Computed values

At the PBEsol level, Bi1 Lu2 O6 Sb1 (space group R3) shows a ΔHf of -2.39 eV/atom.
At the PBEsol level, Al2 As1 Ga2 P2 Sb1 (space group Pmm2) shows a ΔHf of -0.32 eV/atom.
At the PBEsol+D3(BJ) level, MgAl4As4Se (space group R3m) shows a ΔHf of -0.52 eV/atom.
At the PBEsol level, TiTa2Mo3 (space group Cmm2) shows a ΔHf of -0.03 eV/atom.
At the PET-MAD-S 1.6 (machine-learned potential) level, Al1 Ca3 N3 (space group P4/mmm) shows a ΔHf of -0.96 eV/atom.
At the HSE06 level, Ge3 S2 Se1 (space group P4/mmm) (remark: doubtful: it includes the strain energy of another functional's geometry) shows a ΔHf of -0.11 eV/atom.
At the LDA+SOC level, MoCu2 (space group I4/mmm) (remark: doubtful: it includes the strain energy of another functional's geometry) shows a ΔHf of 0.18 eV/atom.
According to r²SCAN, Al1 N2 Sc1 (space group Pmmm) has a ΔHf of -1.75 eV/atom.
At the PBEsol level, Mg1 S1 (space group F-43m) shows a ΔHf of -1.42 eV/atom. When Mg1 S1 (rock salt, Fm-3m) is measured, the formation enthalpy is -346 kJ/mol.
At the PET-MAD-S 1.6 (machine-learned potential) level, CaScLiS3 (space group C2/m) shows a ΔHf of -2.15 eV/atom.
At the PET-OMat-S (machine-learned potential) level, Ge5 Si3 Sn2 (space group R3m) shows a ΔHf of 0.08 eV/atom.
According to optB88-vdW, In2 Se1 Te1 (space group P4mm) has a ΔHf of -0.40 eV/atom.
At the AM05 level, Mg4 Ni1 Rh1 (space group I422) (remark: doubtful: it includes the strain energy of another functional's geometry) shows a ΔHf of -0.19 eV/atom.
At the MACE-MPA-0 (machine-learned potential) level, Na2CdGeS4 (space group I-4) shows a ΔHf of -0.79 eV/atom.
At the PBEsol level, Ca1 La2 Mg1 (space group Pmm2) shows a ΔHf of 0.01 eV/atom.
At the PET-OMAD-S (machine-learned potential) level, Al1 Ga1 (space group Cm) shows a ΔHf of 0.14 eV/atom.
At the HSE06 level, Ca4 S6 Sc1 Y1 (space group C2/m) shows a ΔHf of -2.21 eV/atom.
According to r²SCAN, Au5 Sn2 (space group P4/mmm) has a ΔHf of 0.01 eV/atom.
At the HSE06 level, Cu1 Lu3 O6 (space group P-1) shows a ΔHf of -2.85 eV/atom.
According to LDA, Ag1 Hg2 S1 Sc1 Se3 (space group Cm) has a ΔHf of -0.63 eV/atom.
According to TPSS, AcAg2BS4 (space group I222) (remark: doubtful: it includes the strain energy of another functional's geometry) has a ΔHf of -0.86 eV/atom.
According to PBEsol, Ca2Ir3Si (space group R-3m) has a ΔHf of -0.62 eV/atom.
According to HSE06, Ca1 P2 Zr1 (space group R-3m) (remark: doubtful: it includes the strain energy of another functional's geometry) has a ΔHf of -1.40 eV/atom.
According to LDA, In2 O6 Si1 Zn1 (space group R-3) (remark: doubtful: it includes the strain energy of another functional's geometry) has a ΔHf of -2.16 eV/atom.